compound	symmetry	functional	result
monoclinic ordered RbNa0.5Li0.5ZnO2	Cm	r2SCAN	mean distance from Li to its 4 nearest neighbours 2.052 Å; mean distance from Na to its 4 nearest neighbours 2.221 Å
monoclinic Li2CdSnS3Se	Cm	HSE06	mean distance from Li to its 4 nearest neighbours 2.459 Å
Na3Li3TePo2	Imm2	r2SCAN	mean distance from Li to its 4 nearest neighbours 3.062 Å
NaLiSrBr4	Cm	r2SCAN	mean distance from Li to its 4 nearest neighbours 2.617 Å; mean distance from Na to its 4 nearest neighbours 2.848 Å
orthorhombic Mg2LiCuV2O8	Amm2	r2SCAN	mean distance from Li to its 4 nearest neighbours 2.008 Å